| Compound | Symmetry | Method | Density of states within about 0.4 eV of the Fermi level [states/eV per atom] |
|---|---|---|---|
| V2Al3 | P-1, #2 | HISS | 0.216 |